InGaTe2 (P-3m1, No. 164), sheet, 2 layers thick by HISS → electron affinity (EA) 3.8 eV
Pb3CdSSe3, sheet by HISS (remark: doubtful) → electron affinity (EA) 3.1 eV
(110)-oriented Cs2RbGaF6 surface (Fm-3m, No. 225), 12.9-Å-thick slab by HSE06 → electron affinity (EA) 1.4 eV
Hf2ZrS4Te2 (C2/m, No. 12), sheet, 2 layers thick by r2SCAN+SOC → electron affinity (EA) 5.0 eV
(001)-oriented SnGe2 surface (Cmcm, No. 63), 3.4 Å thick hydrogen-passivated film by PBEsol → electron affinity (EA) 4.2 eV
(100)-oriented In4GaN5 surface (Imm2, No. 44), 6.9-Å-thick slab by HSEsol → electron affinity (EA) 4.4 eV
Na2LiPSe4 (I-4), (100) surface, 10.7 Å film by HISS → electron affinity (EA) 3.5 eV
BaVNiAs2 (I-4m2), (100) surface, 4.0 Å film by PBEsol → electron affinity (EA) 4.0 eV
(010)-oriented BiIn3Se6 surface (P2_1/m, No. 11), 6.2-Å-thick slab by r2SCAN → electron affinity (EA) 4.7 eV
(11-20)-oriented CuGeAsS surface (R3m, No. 160), 9.6-Å-thick slab by r2SCAN+SOC → electron affinity (EA) 4.7 eV
(110)-oriented Zn2ZrF8 surface (C2/m, No. 12), 11.2-Å-thick slab by LDA → electron affinity (EA) 4.6 eV
(100)-oriented silver thiogallate surface (Pmn2_1, No. 31), 7.8-Å-thick slab by r2SCAN+D3(BJ) → electron affinity (EA) 4.0 eV